DFT results

Formula	Symmetry	Case	Functional	Remark	Result
In3Al3P2As4	P3m1	+0.75% (0001) biaxial strain	r2SCAN	-	hole eff. mass (directional harmonic avg.) 0.210 m0; E(ε) − E(0) 1.253 meV atom⁻¹; average in-plane stress (tensile positive) 1.093 GPa
ordered BeSiP1.5As0.5	C2	-	SCAN+rVV10	-	hole eff. mass (directional harmonic avg.) 0.285 m0
CsCuC2	P4/mmm	at the lattice parameters of RbCuC2	PBEsol	doubtful	hole eff. mass (directional harmonic avg.) 0.645 m0
La2PdZnO6	R-3	-	r2SCAN	-	hole eff. mass (directional harmonic avg.) 2.408 m0
sodium disulfide	Cmce	[100], [010] shear strain component = +2.25%	GLLB-SC	-	hole eff. mass (directional harmonic avg.) 1.777 m0
PbAg2GeS3Se	P21	-	TPSS	-	hole eff. mass (directional harmonic avg.) 0.480 m0
Cd6S2Se3Te	Pm	-	PBEsol	-	hole eff. mass (directional harmonic avg.) 0.164 m0
C18H10Te2	P21/c	-	r2SCAN+D4	-	hole eff. mass (directional harmonic avg.) 2.746 m0
Ag2ZnSiSSe3	Cm	-1.2% biaxial strain in the (001) plane	PBEsol	doubtful	hole eff. mass (directional harmonic avg.) 0.391 m0
AgAsF4	P4/mmm	-	HSE06	doubtful	hole eff. mass (directional harmonic avg.) 5.084 m0
oxygen difluoride	Pnma	external pressure of 2 GPa	LDA	-	hole eff. mass (directional harmonic avg.) 3.777 m0
BaP2O4H4	Ccce	-1% uniaxial strain along [001]	r2SCAN+D3(BJ)	-	hole eff. mass (directional harmonic avg.) 1.513 m0